| Crystal | Space group | System | Theory | Result |
|---|---|---|---|---|
| Cu2ZnSnTe2Se2 | C2 | temperature: 300 | HSE06 | lattice thermal conductivity along c at 300 K by the Boltzmann equation in HSE06 5.59 W/(m K) |
| Ga2CS | I-42d | temperature: 300, mass of: Ga, mass: 27.0 | Boltzmann equation in r²SCAN, with Ga's mass set to 27 | share of the lattice thermal conductivity that is tunnelling between modes at 300 K by the Boltzmann equation in r2SCAN, with one element's mass changed 0.59 %; share of the heat-carrying phonons' scattering that is by four-phonon collisions at 300 K by the Boltzmann equation in r2SCAN, with one element's mass changed 5.6 %; free path beyond which half of the heat is carried at 300 K by the Boltzmann equation in r2SCAN, with one element's mass changed 138.4 nm; lattice thermal conductivity along a at 300 K by the Boltzmann equation in r2SCAN, with one element's mass changed 41.52 W/(m K); lattice thermal conductivity along b at 300 K by the Boltzmann equation in r2SCAN, with one element's mass changed 41.52 W/(m K); lattice thermal conductivity along c at 300 K by the Boltzmann equation in r2SCAN, with one element's mass changed 50.92 W/(m K) |
| Ga4Sb3As | P-43m | - | G0W0@HSE06 with spin-orbit coupling | inversion energy by G0W0 (negative if inverted) 0.63 eV; margin of the class by G0W0 0.63 eV |
| CrO(PO4) | P4/n | - | r²SCAN+U+rVV10 | bulk modulus 55 GPa |